Computed values

According to DFT-r2SCAN, the (11-20) face of Ru3Ti2Sb2 (R3m, #160) (4.4 Å film) has a surface energy σ of 1.67 J/m². At the HSEsol level, a 2D form of CdVI4 shows an E_vac − E_VBM of 6.29 eV. According to DFT-HSE06, the (11-20) face of Zn2Au2CaSr (P-3m1, #164) (4.5 Å film) has a computed band-gap energy of 0.00 eV. According to DFT-HSE06, the (010) surface of Sc3P2 (Pnma) (5.6 Å film) (remark: doubtful: it includes the strain energy of another functional's geometry) has a surface energy σ of 1.72 J/m².